Simulation summary

PdNi2Sn4 (R-3m), neutral Sn interstitial, 28-atom cell, from the pure elements; BEEF-vdW (remark: doubtful: it includes the strain energy of another functional's geometry); energy of formation: 2.28 eV
ordered GeSe0.25Te0.75 (Pm), neutral Se-on-Te antisite (Se_Te) (site 1 of 2), 32-atom simulation cell, with respect to the elemental phases; DFT (PBEsol); energy of formation: -0.25 eV
Ca1 La3 Se4 (Pm-3m), neutral Xe interstitial (Xe_i), 32-atom simulation cell, with respect to the elemental phases; r2SCAN meta-GGA; energy of formation: 6.55 eV
F1 La1 S1 (P63/mmc), neutral F vacancy (V_F), 24-atom simulation cell, with respect to the elemental phases; DFT (PBEsol); energy of formation: 5.45 eV
Cd1 Hg2 S1 Te2 (C2), neutral Te vacancy (V_Te), 24-atom simulation cell, with respect to the elemental phases; r2SCAN+D4 (remark: doubtful: it includes the strain energy of another functional's geometry); energy of formation: 1.50 eV
Ca4 Mg3 (R-3), neutral Ca-on-Mg antisite (Ca_Mg), Ca-rich limit, 28-atom supercell; DFT-LDA (remark: doubtful: it includes the strain energy of another functional's geometry); energy of formation: 0.09 eV
ordered In0.25Ga0.75Sb (P3m1), neutral Sb vacancy (V_Sb) (site 4 of 4), 32-atom simulation cell, with respect to the elemental phases; DFT (PBEsol) (remark: doubtful); energy of formation: 1.74 eV
Bi2 Cd1 K4 (R-3m), neutral Bi vacancy (V_Bi), 28-atom simulation cell, with respect to the elemental phases; DFT-LDA (remark: doubtful: it includes the strain energy of another functional's geometry); energy of formation: 1.89 eV
Ba1 Ca3 Pd1 (I4mm), neutral Pd vacancy (V_Pd), 25-atom simulation cell, with respect to the elemental phases; r2SCAN+D3(BJ)-ATM; energy of formation: 1.56 eV
Hg4 S2 Se1 Te1 (I-42m), neutral Te vacancy (V_Te), 32-atom simulation cell, with respect to the elemental phases; r2SCAN meta-GGA (remark: doubtful: it includes the strain energy of another functional's geometry); energy of formation: 1.30 eV
Hf2 S3 Se3 Ta1 (P3m1), neutral Se vacancy (V_Se) (site 3 of 3), 36-atom simulation cell, with respect to the elemental phases; rVV10; energy of formation: 3.47 eV
ordered W0.75Mo0.25N (Pmn21), neutral Mo vacancy (V_Mo), 32-atom simulation cell, with respect to the elemental phases; HSE06 hybrid DFT (remark: doubtful: it includes the strain energy of another functional's geometry); energy of formation: -2.45 eV
Cs2 I6 Na1 V1 (P-3m1), neutral native Cs interstitial (Cs_i), 30-atom simulation cell, with respect to the elemental phases; WC (remark: doubtful: it includes the strain energy of another functional's geometry); energy of formation: -1.90 eV
Al3 As7 Ga4 (Imm2), neutral native Al interstitial (Al_i), 28-atom simulation cell, with respect to the elemental phases; PET-OMat-S (machine-learned potential); energy of formation: 2.67 eV
As1 Gd1 O1 Zn1 (P4/nmm), neutral As-on-Gd antisite (As_Gd), 32-atom simulation cell, with respect to the elemental phases; r2SCAN meta-GGA; energy of formation: 6.80 eV
Ir2PdSi2 (P4/mbm), neutral Ir vacancy, 40-atom cell, from the pure elements; DFT (PBEsol); energy of formation: 1.24 eV